First-principles data

the reaction RuOF4* → RuOF3* + F* on Ru(0001) precovered with 7.9 CO per nm², 1.02 nm² cell
functional: rev-vdW-DF2
remark: this method missed its lab check on clean surfaces' barriers
barrier height from the adsorbed reactant to the transition state: 0.29 eV
Ea,app (from the gas-phase reactant): -3.61 eV
ΔΔE_TS (covered − clean, each vs. gas phase): 0.75 eV

reaction Ni(iPr-amd)2* → Ni(CH3CH(CH2)NC(CH3)NCH(CH3)CH3)(iPr-amd)* + H* on Al/Ni-terminated NiAl(110) precovered with 1.8 CH3CH(CH2)CH3 per nm², 1.64 nm² cell, iPr-amd: N,N'-diisopropylacetamidinate
functional: optB88-vdW//rev-vdW-DF2
remark: the same calculation in rev-vdW-DF2 missed its lab check on clean surfaces' barriers
barrier height from the adsorbed reactant to the transition state: 1.15 eV